Calculated properties

W₂S₃Te (P3m1, no. 156), uniaxial strain ∥ [11-20]: -1%
functional: r²SCAN+D3(BJ)
energy relative to the unstrained cell: 1.360 meV/atom
uniaxial stress, positive in tension: -2.252 GPa

ThOsH₆ (R-3m, no. 166), biaxial ε_∥ = +1%, (10-10) plane
functional: GGA-PBEsol
energy relative to the unstrained cell: 1.094 meV/atom
mean in-plane stress, positive in tension: 2.082 GPa

2H-ZnS, [0001], [11-20] shear strain component = +2.25%
functional: Stillinger-Weber (force field)
energy relative to the unstrained cell: 0.646 meV/atom
shear stress: 0.469 GPa

chalcopyrite GaAlN₂, biaxial ε_∥ = -1.5%, (001) plane
functional: PET-OMat-S (machine-learned potential)
energy relative to the unstrained cell: 4.528 meV/atom
mean in-plane stress, positive in tension: -4.402 GPa

scheelite CaWO₄, [001], [110] shear strain component = +1.5%
functional: r²SCAN
energy relative to the unstrained cell: 0.310 meV/atom
shear stress: 0.510 GPa

L12 Pd₃Sn (Pm-3m, no. 221), biaxial ε_∥ = +2.4%, (001) plane
functional: GGA-PBEsol
energy relative to the unstrained cell: 10.09 meV/atom
mean in-plane stress, positive in tension: 4.505 GPa

TiGaB (P-6m2, no. 187), biaxial ε_∥ = +0.5%, (0001) plane
functional: MACE-MPA-0 (machine-learned potential)
energy relative to the unstrained cell: 0.907 meV/atom
mean in-plane stress, positive in tension: 2.350 GPa

InGa3PSb3 (P3m1), +2% uniaxial strain along [0001], other dimensions held
functional: PET-OMat-S (machine-learned potential)
energy relative to the unstrained cell: 3.232 meV/atom
uniaxial stress, positive in tension: 1.768 GPa

ZnTeO₄ (P2/c, no. 13), biaxial ε_∥ = +3.6%, (010) plane
functional: r²SCAN
energy relative to the unstrained cell: 23.65 meV/atom
mean in-plane stress, positive in tension: 9.089 GPa

AlSiP (P3m1, no. 156), [0001] axis strained by -4.5%, remaining dimensions unchanged
functional: GGA-PBEsol
energy relative to the unstrained cell: 23.67 meV/atom
uniaxial stress, positive in tension: -8.381 GPa

rhombohedral WS₂, [1-100], [11-20] shear strain component = +4.5%
functional: PET-OMAD-S+D3(BJ) (machine-learned potential)
energy relative to the unstrained cell: 10.54 meV/atom
shear stress: 4.617 GPa

Ti₆O (P-31m, no. 162), [11-20] axis strained by +2%, remaining dimensions unchanged
functional: CHGNet 0.3.0 (machine-learned potential)
energy relative to the unstrained cell: 2.195 meV/atom
uniaxial stress, positive in tension: 2.090 GPa

Ba₃HfZrTiO₉ (P3m1, no. 156), +2% (0001) biaxial strain, out-of-plane dimension fixed
functional: GGA-PBEsol
energy relative to the unstrained cell: 13.31 meV/atom
mean in-plane stress, positive in tension: 7.396 GPa

HfTe (I4₁md, no. 109), [110], [001] shear strain component = +2.25%
functional: GGA-PBEsol
energy relative to the unstrained cell: 1.775 meV/atom
shear stress: 1.147 GPa

InSe (C2/m), -1.5% biaxial strain in the (100) plane
functional: r²SCAN+rVV10
remark: doubtful: it relaxed to a cell whose proportions differ from the given one's by over 8%
energy relative to the unstrained cell: 2.220 meV/atom
mean in-plane stress, positive in tension: -0.925 GPa

pyrite PdSe₂, +2.25% (001) biaxial strain, out-of-plane dimension fixed
functional: optB86b-vdW
energy relative to the unstrained cell: 11.54 meV/atom
mean in-plane stress, positive in tension: 3.930 GPa